{"compound": "zirconium diboride", "space_group": "P6/mmm, no. 191", "system": "F interstitial migration, at the highest-energy saddle point for 3D diffusion, F coordinated by 2 B", "method": "r2SCAN", "vibrational quantum of F for the lower of two modes orthogonal to the reaction coordinate (rigid host) [meV]": 42, "higher vibrational energy ħω of F perpendicular to the migration path (host atoms fixed) [meV]": 83}
{"compound": "ditungsten carbide", "space_group": "P-31m, no. 162", "system": "F interstitial migration, F surrounded by 4 W and 3 C at the rate-determining saddle point for three-dimensional diffusion", "method": "r2SCAN", "vibrational quantum of F for the lower of two modes orthogonal to the reaction coordinate (rigid host) [meV]": 66, "higher vibrational energy ħω of F perpendicular to the migration path (host atoms fixed) [meV]": 75}
{"compound": "V2N", "space_group": "P-31m", "system": "F migration by the interstitial mechanism, at the highest saddle for diffusion within the (001) plane, F next to 6 V and 2 N", "method": "r2SCAN", "vibrational quantum of F for the lower of two modes orthogonal to the reaction coordinate (rigid host) [meV]": 39, "higher vibrational energy ħω of F perpendicular to the migration path (host atoms fixed) [meV]": 61}
{"compound": "vanadium", "space_group": "Im-3m, no. 229", "system": "F interstitial (F_i), lowest-energy site, F coordinated by 6 V", "method": "r2SCAN", "remark": "run without spin, though r2SCAN would give the crystal moments", "F LVM energy (lowest of 3 modes, fixed host) [meV]": 35, "second-lowest of the three local vibrational mode energies of F (host atoms fixed) [meV]": 35, "highest vibrational mode energy ħω of F (host atoms fixed) [meV]": 71}